Computed values

At the HSE level, the (001) facet of monoclinic Pt2Rh2Ti3 in C2/m, no. 12 (18.8 Å film) shows a workfunction of 4.4 eV.

At the HSE level, the (110) facet of tetragonal RuNb5 in P4/mmm, no. 123 (6.8 Å film) shows a calculated band-gap energy of 0.0 eV.

At the HSE level, Rh substituting for Co (site 1 of 2) in Co2NiCuAl4 in Pmm2 (1 in 8) shows a density of states within about 0.4 eV of the Fermi energy of 0.205 states/eV per atom.

At the HSE level, tungsten replacing niobium (W_Nb) in β-niobium hemicarbide (1 in 18) (remark: doubtful: it includes the strain energy of another functional's geometry) shows a substitution energy E_sub of 0.5 eV.

According to r2SCAN+D3(BJ), selenium replacing iodine (Se_I) (5-fold site) in orthorhombic CsCaI3 (caesium calcium iodide) in Cmcm, no. 63 (1 in 18) has a total magnetization of the cell of 1 Bohr magnetons and a largest on-site spin moment of 0.714 Bohr magnetons.

According to rev-vdW-DF2, a neutral sulfur-site vacancy (V_S) (site 3 of 10) in monoclinic W4NbS10 in Cm, no. 8 (30-atom cell, from the pure elements) (remark: doubtful: it includes the strain energy of another functional's geometry) has a defect formation enthalpy ΔHf of 3.4 eV.

According to EV93, a sheet of SnO in Pca21 (1 layer) has a direction-averaged hole mass mh (harmonic mean) of 0.977 m_0.

According to TM, the (100) surface of BeZn3Te4 in I-42m (14.9 Å film) has an EA of 4.3 eV.

According to r²SCAN, orthorhombic PtRuCo5Nb5 in Imm2, no. 44 has a calculated band-gap energy of 0.0 eV.

At the HSE level, arsenic replacing selenium (As_Se) in rhombohedral Sn3Ge4SeTe6 in R3m, no. 160 (1 in 4) shows a calculated maximum gap around the Fermi energy of 0.293 eV and a calculated gap between the highest occupied and lowest unoccupied levels of 0.000 eV.

At the GGA-PBEsol level, Pd substituting for Ag (next to 12 Ag) in Ag3Cu2 in P4/mmm (1 in 24) shows a density of states within about 0.4 eV of the Fermi energy of 0.287 states/eV per atom.

At the AM05 level, orthorhombic RhSrBaH5 in Imm2, no. 44 (remark: doubtful: it includes the strain energy of another functional's geometry) shows an energy relative to the composition-weighted average of Sr2RhH5 and Ba2RhH5 in their I4mm forms of 9.743 meV per atom.

At the PBEsol+D3(BJ) level, a neutral aluminum-on-gallium antisite defect (Al_Ga) in tetragonal AlGaPSb in P-4m2, no. 115 (32-atom cell) shows a calculated maximum gap around the Fermi energy of 0.407 eV and a calculated gap between the highest occupied and lowest unoccupied levels of 0.407 eV.

According to GGA-PBEsol, the (010) facet of monoclinic Zn3Mg3S5Se in Cm, no. 8 (17.7 Å film) has an EA of 3.5 eV.

According to GGA-PBEsol, Ta3NbMo4 in Im-3m has a bulk modulus B of 245 GPa.

According to mBEEF, Zn substituting for Cd (site 3 of 3) in MgCd5Te6 in P2 (1 in 10) (remark: doubtful: it includes the strain energy of another functional's geometry) has a substitution energy E_sub of 0.2 eV.

According to rVV10, a neutral selenium-site vacancy (V_Se) (site 2 of 7) in monoclinic W3TaSSe7 in Pm, no. 6 (24-atom cell, from the pure elements) has a defect formation enthalpy ΔHf of 2.8 eV.

According to GGA-PBEsol, monoclinic Pd6Ca2Sb in C2/m, no. 12 has a density of states within about 0.2 eV of the Fermi energy of 0.467 states/eV per atom.

At the rev-vdW-DF2 level, Bi substituting for Se in Mg2SeTe in R3m (1 in 16) (remark: doubtful: it includes the strain energy of another functional's geometry) shows a substitution energy E_sub of 3.3 eV.

At the GGA-PBEsol level, selenium replacing phosphorus (Se_P) (site 1 of 3) in hexagonal Co12Zr2P7 in P-6, no. 174 (1 in 14) (remark: doubtful: the average over energy may be far from the value at the Fermi level itself, and can even change the other way) shows an electron spin polarization in an energy window around EF of -6.55 %.

According to r2SCAN+SOC, monoclinic Zn4Au4La2MgLi in C2/m, no. 12 (remark: doubtful: it includes the strain energy of another functional's geometry) has an energy relative to the composition-weighted average of MgLaAu2Zn2 and LiLaAu2Zn2 in their P-3m1 forms of 1.575 meV per atom.

According to HSE, the (010) facet of monoclinic BiRuAs in P21/c, no. 14 (6.4 Å film) has a density of states within about 0.2 eV of the Fermi energy of 0.373 states/eV per atom.

At the GGA-PBEsol level, a neutral antimony-on-platinum antisite defect (Sb_Pt) in tetragonal PdPt4MgSb in P4/mmm, no. 123 (28-atom cell, from the pure elements) shows a defect formation enthalpy ΔHf of 0.7 eV.

According to GGA-PBEsol, the (100) facet of tetragonal CoIrCaSi2 in I-4m2, no. 119 (4.0 Å film) has a calculated band-gap energy of 0.0 eV.

At the Hartree-Fock level, a neutral Se vacancy (next to 1 Cd, 2 Pb and 3 Sn) in PbCdSn2Se4 in P-1 (32-atom cell) shows a calculated maximum gap around the Fermi energy of 4.941 eV and a calculated gap between the highest occupied and lowest unoccupied levels of 4.941 eV.

At the r2SCAN+D3(BJ)+SOC level, the (11-20) facet of rhombohedral KPtF6 (potassium hexafluoroplatinate(V)) in R-3m, no. 166 (3.8 Å film) shows a workfunction of 8.2 eV.

According to r²SCAN, the (100) facet of tetragonal SnTa8 in I4/mmm, no. 139 (9.8 Å film) has a surface energy σ of 3.1 J m-2.

According to HSE12s, the (100) surface of Mg2AgAlS4 in I-42m (5.7 Å film) has a calculated minimum vertical band gap of 2.652 eV.

At the HSE06+D3(BJ) level, In substituting for Te in SnTeS4 in Pmn21 (1 in 4) (remark: doubtful: it includes the strain energy of another functional's geometry) shows a substitution energy E_sub of -1.7 eV.

According to PET-OMAD-S (machine-learned potential), CaIr2Zn4 in I4/mmm has a heat of formation of -0.3 eV per atom.

According to GGA-PBEsol, a neutral copper-site vacancy (V_Cu) in tetragonal Al2Cu2Ag in P4/mbm, no. 127 (40-atom cell, from the pure elements) has a defect formation enthalpy ΔHf of 0.3 eV.

At the LDA level, In5P4Sb in I-4m2 shows a heat of formation of -0.2 eV per atom.